First-principles data

- Ge defect in Al35Ga12In1N48 (−2% strain): HSE (32% exact exchange) energy of formation from the unstrained binaries 60 meV per cation
- Se in Al31Ga17N48: HSE (32% exact exchange) energy of formation from the unstrained binaries 10 meV per cation
- S in Al42In6N48: HSE (32% exact exchange) energy of formation from the unstrained binaries 69 meV per cation
- Ge defect in Al48N48 (+1% strain): HSE (32% exact exchange) energy of formation from the unstrained binaries -2 meV per cation
- C-doped Al22Ga22B4N48: HSE (32% exact exchange) energy of formation from the unstrained binaries 162 meV per cation
- Se in Al34Ga14N48 at −2% strain: HSE (32% exact exchange) energy of formation from the unstrained binaries 52 meV per cation
- S defect in Al39Ga9N48 (−2% strain): HSE (32% exact exchange) energy of formation from the unstrained binaries 48 meV per cation
- Sn-doped Al35Ga10B3N48: HSE (32% exact exchange) energy of formation from the unstrained binaries 117 meV per cation
- Sn defect in Al20Ga28N48 (+1% strain): HSE (32% exact exchange) energy of formation from the unstrained binaries 6 meV per cation
- Se defect in Al30Ga16B2N48 (−1% strain): HSE (32% exact exchange) energy of formation from the unstrained binaries 99 meV per cation
- C defect in Al46In2N48 (+2% strain): HSE (32% exact exchange) energy of formation from the unstrained binaries 35 meV per cation
- C defect in Al24Ga22In2N48 (+2% strain): HSE (32% exact exchange) energy of formation from the unstrained binaries 36 meV per cation